DFT results

crystal & space group & case & method & remark & result \\
\hline
diffusion of subsurface N toward the Al-terminated Al3Ta(110) surface & - & N coverage 4.3 nm⁻² (3 per cell), least strongly bound atom, lowest-energy site at depth 2.15–5 Å → lowest-energy subsurface site at depth ≤ 2.15 Å, others stay on the surface & RPBE + harmonic transition-state theory on rescaled rev-vdW-DF2 geometries and vibrations & not checked against measurements & log₁₀ rate constant (s⁻¹) at 200 °C 6.9; log₁₀ rate constant (s⁻¹) at 300 °C 7.9; log₁₀ rate constant (s⁻¹) at 400 °C 8.7 \\
diniobium nitride & P-31m & Rh impurity, chemical-potential range limited by precipitation of the pure elements or by vacancies forming spontaneously, without other compounds as competing phases & RPBE on r²SCAN geometries & the same calculation in r2SCAN missed its lab check & Nb-rich equilibrium activation enthalpy of diffusion via V_Nb, with its most stable site as the zero of energy 5.04 eV; Q (V_Nb mechanism, equilibrium, N-rich, from the most stable site) 3.82 eV \\
interstitial N atom in the vicinity of the a-Al2O3/a-InGaZn4O7 interface & - & a-InGaZn4O7, 1.7 Å from interface 1, bonding 1 Al + 2 O (charge +3) / 1 O + 3 Zn (charge -1) & HISS & one site in one model; not converged with the cell's size; its depth differs with its charge; the same calculation in HSE06 missed its lab check & defect effective U parameter centered on charge state +2 1.69 eV; defect effective U parameter centered on charge state +1 -0.82 eV \\
overall reaction WCl6(g) + 3 CH3CH(CH3)OH(g) → W(s) + 3 CH3C(CH3)O(g) + 6 HCl(g) & - & - & rev-vdW-DF2 & this method missed its lab check, putting depositions too far uphill & E_elec(products) − E_elec(reactants) 3.47 eV; reaction free energy at 200 °C with each gas at 1 bar -0.93 eV; reaction free energy at 300 °C with each gas at 1 bar -1.69 eV; reaction free energy at 400 °C with each gas at 1 bar -2.45 eV \\